Simulation summary

Calculations on Fe$_{2}$Co$_{3}$NiO$_{8}$ (R-3m) with RPBE (remark: doubtful: it includes the strain energy of another functional's geometry) yield an energy of mixing from FeNi2O4 and FeCo2O4 in the Fd-3m structure of -60.59 meV/atom.